First-principles data

Task: estimate the PBEsol on HSE06 geometries result for Hf-site Tc in monoclinic HfO₂ (P2₁/c) (charge state 0, total spin 3/2, approximate point group C1).
Answer: total net spin on hafnium atoms 0.08 electrons, total net spin on oxygen atoms 0.65 electrons and total net spin on technetium atoms 2.27 electrons

Task: estimate the rev-vdW-DF2 result for CHCHCCH(O)CH2CH2CC adsorbed on Ir(100) (remark: this method missed its lab check).
Answer: formation energy relative to CH₄(g), H₂O(g) and H₂(g) 6.05 eV

Q: What does optB88-vdW on rev-vdW-DF2 geometries give for an ordered monolayer of the carboxylic acid C7HF5O2 (R-COOH → RCOO* + H*, R = pentafluorophenyl, H* on a surface anion) on pristine (101̄0) face of AlN (coverage 4.32 molecules nm⁻², 2 per surface cell) (remark: not checked against measurements)?
A: The energy of reaction per attached molecule starting from the unfunctionalised substrate and the gas (negative if downhill) is -4.76 eV.

Task: estimate the r²SCAN-D4//ωB97X-D3(BJ) result for the gas-phase protolysis WH(NH2)Cp2 + NH3 → W(NH2)2Cp2 + H2 (remark: the same calculation in ωB97M-V missed its lab check on transition metals' reaction enthalpies).
Answer: enthalpy of reaction at 298 K 36.9 kJ mol⁻¹

Q: What does hybrid DFT (HSE06) give for Zr-site Nb adjacent to an O vacancy in m-O₂Zr (charge state -1, S = 1, O site with 4 Zr neighbors at 2.21 Å on average, approximate C1 symmetry)?
A: The total net spin on niobium atoms is 1.47 electrons, the total net spin on oxygen atoms is 0.39 electrons and the total net spin on zirconium atoms is 0.13 electrons.

Q: What does r²SCAN+rVV10 give for a shorted capacitor of wurtzite Al0.86B0.14N (0001) between Mo-ended MoN(0001) electrodes (8 cation planes thick, ordered alloy with zigzag chains of the rarer cation, NiAs-type MoN strained to fit the film, single domain, at the interface that the polarization points toward) (remark: not checked against measurements; the electrode is strained by up to 6.4%; an interface reacted; the film reconstructed here)?
A: The interplanar distance from the film's interfacial cation layer to the nearest electrode plane is 2.58 Å, the intralayer buckling of the electrode's 1st layer is 0.21 Å, the areal charge density σ of the nearer electrode half from Bader analysis is -2.22 e/nm², the average atoms-in-molecules (AIM) charge q(N) of the film's outermost nitrogen is -2.32 e and the maximum vertical offset Δz of the film's N from its outermost cations (positive toward the electrode) is 1.06 Å.

Q: What does RPBE//r²SCAN+rVV10 give for the reaction Zn* + 2 F* + SiBr4(g) → ZnFBr(g) + SiFBr3(g) at the added Zn atom (originally bonded to 5 F) on ZnF₂(110) plus one ZnF₂ unit (lateral cell area of 1.65 nm²) (remark: r2SCAN+rVV10 missed its lab check on which materials etch)?
A: The ΔE_overall per atom removed is -0.53 eV.

Q: What does r²SCAN+rVV10 give for a freestanding ZrO₂ membrane with (111) faces and 6 cation layers, derived from the polar oIII polymorph (Pca2_1) (polar c axis, 1 OH⁻ and 1 H⁺ on the positive and negative faces respectively, doping 2 Al_Zr and 1 O vacancy per 46 Å², dopants at the negative-face surface cation layer) (remark: this method missed its lab check; includes a lasting rearrangement of the host)?
A: The ΔE_seg vs. mid-slab site (< 0 if segregation is favored) is -0.596 eV per Al.